First-principles data

optB86b-vdW run on hexagonal Ti3Ir2NiGa3 [P-62m, #189] (remark: doubtful: it includes the strain energy of another functional's geometry) finished: formation energy = -0.76 eV/atom
HSE06 hybrid DFT run on BaFeRhAs2 [I-4m2] (remark: doubtful: it includes the strain energy of another functional's geometry) finished: formation energy = -0.53 eV/atom
HSE06 hybrid DFT run on triclinic Co3NiPt4Se16 [P1, #1] (remark: doubtful: it includes the strain energy of another functional's geometry) finished: formation energy = -0.39 eV/atom
HSE06 hybrid DFT run on Mg5La2Y [I4/mmm] (remark: doubtful: it includes the strain energy of another functional's geometry) finished: formation energy = -0.12 eV/atom
DFT-LDA run on hexagonal Y3RuGa3Ge2 [P-62m, #189] (remark: doubtful: it includes the strain energy of another functional's geometry) finished: formation energy = -0.79 eV/atom
r2SCAN-L run on orthorhombic MnAl2Ge [Cmcm, #63] (remark: doubtful: it includes the strain energy of another functional's geometry) finished: formation energy = -0.17 eV/atom
mBEEF run on Rb4BeP2 [R-3m] (remark: doubtful: it includes the strain energy of another functional's geometry) finished: formation energy = -0.48 eV/atom
DFT-LDA run on tetragonal LiYS2 [I41/amd, #141] finished: formation energy = -2.02 eV/atom
DFT (PBEsol) run on orthorhombic KSr2RuO5 [Immm, #71] (remark: not the ground state) finished: formation energy = -2.01 eV/atom
MACE-MPA-0 (machine-learned potential) run on BaSr3O4 [Amm2] finished: formation energy = -2.69 eV/atom
WC run on orthorhombic Hf3AlP [Cmcm, #63] (remark: doubtful: it includes the strain energy of another functional's geometry) finished: formation energy = -0.67 eV/atom
AM05 run on Zr2VCo2Cu [C2/m] finished: formation energy = -0.24 eV/atom
HSE06 hybrid DFT run on tetragonal UPTe [I4/mmm, #139] (remark: doubtful: it includes the strain energy of another functional's geometry) finished: formation energy = -1.06 eV/atom
MS-B86bl run on Ti5MoC6 [C2/m] (remark: doubtful: it includes the strain energy of another functional's geometry) finished: formation energy = -0.79 eV/atom
MACE-MPA-0+D3(BJ) (machine-learned potential) run on tetragonal B2CS [I-42d, #122] finished: formation energy = -0.18 eV/atom
MACE-MPA-0 (machine-learned potential) run on monoclinic Sn2TiTe2Se4 [C2/m, #12] (remark: doubtful: it includes the strain energy of another functional's geometry) finished: formation energy = -0.47 eV/atom